First-principles data

At the r2SCAN+SOC level, the (0001) face of hexagonal Ba3MnN3 (P63/m) (t_film = 5.4 Å) shows a work function of 2.30 eV.
At the PBEsol level, the (0001) face of rhombohedral Fe4CoGa2 (R-3m) (t_film = 5.8 Å) shows a mean distance to the nearest neighbour of 2.335 Å, a distance between the film's outermost nuclei of 4.520 Å and a shortest distance between two atoms of 2.260 Å.
At the r²SCAN level, tetragonal MnRh4AuGa2 (P4/mmm) shows a density of states within about 0.4 eV of the Fermi level of 0.754 states/eV per atom, a spin polarisation near the Fermi level of 27.71 % and a largest spin moment on one atom of 3.439 μB.
At the PET-OMat-S (machine-learned potential) level, tetragonal Zr5Fe4Co (P4/mmm) shows an energy of formation of -0.24 eV/atom.
According to SG4, the (11-20) face of hexagonal Mg4IrPtAl2 (P-6m2) (t_film = 6.5 Å) (remark: doubtful: it includes the strain energy of another functional's geometry) has a surface energy of 1.46 J/m2.
According to PBEsol, lithium incorporated on the aluminum sublattice (Li_{Al}) (site 2 of 3) in hexagonal MoAl5 (P6322) (2.5% Li doping) has a density of states within about 0.4 eV of the Fermi level of 0.239 states/eV per atom.
According to HSE06, calcium incorporated on the strontium sublattice (Ca_{Sr}) in orthorhombic Sr2Au4Ge3Sb (C222) (site fraction 1/6) has a substitution energy of 0.31 eV.
At the PBEsol level, the (11-20) face of hexagonal Nb2WCN2 (P-6m2) (t_film = 8.8 Å) shows a density of states within about 0.2 eV of the Fermi level of 0.456 states/eV per atom.
At the PBEsol level, trigonal Pd2TeSe6 (P-31m) (remark: doubtful: it relaxed to a cell whose proportions differ from the given one's by over 8%) shows an elastic constant C33 of 80.73 GPa, an elastic constant C44 of 41.73 GPa, a Poisson's ratio (Hill average) of 0.333, a longitudinal speed of sound in a polycrystal of 3.982 km/s, a transverse speed of sound in a polycrystal of 1.991 km/s and an elastic Debye temperature of 241.8 K.
At the r²SCAN level, the (100) surface of LaIr2GaGe (P4/nmm) (12.6 Å film) shows a density of states within about 0.2 eV of the Fermi level of 0.511 states/eV per atom.
According to HSE06, the (11-20) surface of CaZnSbH (R-3m) (4.3 Å film) has a distance between the film's outermost nuclei of 2.813 Å and a shortest distance between two atoms of 1.679 Å.
According to HSE06, lead incorporated on the tin sublattice (Pb_{Sn}) in a sheet of Sn2HfF8 (site fraction 1/8) (remark: doubtful) has an electron affinity of 1.36 eV.